Mn₃Pr₂Sb₄S₁₂ (1̄31) surface (P1̄, No. 2), S-terminated, with PrSb beneath, from the bulk band edges
functional: r2SCAN
remark: 4f levels left out
valence band maximum below the vacuum level: 4.69 eV

SnO (120) surface (Pmn2₁, No. 31), O-terminated, with Sn beneath, from the bulk band edges
functional: HSE06
valence band maximum below the vacuum level: 5.26 eV
observed: SnO (P4/nmm): ionisation energy 4.65 eV (film, p-type, measured in air, photoelectron spectroscopy in air)

WCsCl₆ (111) surface (C2/c, No. 15), Cl-terminated, with Cl, Cl, Cl and Cs beneath, from the bulk band edges
functional: r2SCAN+U+rVV10
valence band maximum below the vacuum level: 6.69 eV

Al₂Ag₂TeS₃ (201̄) surface (C2, No. 5), S-terminated, with Al beneath, from the bulk band edges
functional: HSE06
valence band maximum below the vacuum level: 6.53 eV

C14H20CuN4O12Zn (P-1), (100) surface, ending in O over H and HO, from the bulk band edges
functional: r2SCAN+rVV10
valence band maximum below the vacuum level: 5.29 eV

MgCuLaSe₃ (001) surface (P2₁/m, No. 11), Se-terminated, with MgSe beneath, from the bulk band edges
functional: r2SCAN
valence band maximum below the vacuum level: 5.10 eV

2H delafossite InCuO₂ (101̄0) surface, CuO₂-terminated, with 2 In beneath, from the bulk band edges
functional: r2SCAN
valence band maximum below the vacuum level: 5.16 eV

Cs2TlBr5 (Pnma), (001) surface, ending in CsBr3 over Tl, from the bulk band edges
functional: r2SCAN+rVV10
valence band maximum below the vacuum level: 6.28 eV

tapiolite Ta₂FeO₆ (001) surface, terminated by a half layer of FeO₂, with Ta beneath, from the bulk band edges
functional: r2SCAN+U
valence band maximum below the vacuum level: 5.69 eV

TmNaS₂ (101̄1) surface (R3̄m, No. 166), terminated by a half layer of Na, with S beneath, from the bulk band edges
functional: HSE06
remark: 4f levels left out
valence band maximum below the vacuum level: 5.73 eV

BiTeSe (101̄) surface (C2/m, No. 12), Te-terminated, with Bi beneath, from the bulk band edges
functional: r2SCAN+rVV10
valence band maximum below the vacuum level: 4.94 eV

Cd3SiO5 (P4/nmm), (100) surface, ending in half a plane of Cd over O, from the bulk band edges
functional: r2SCAN
valence band maximum below the vacuum level: 5.91 eV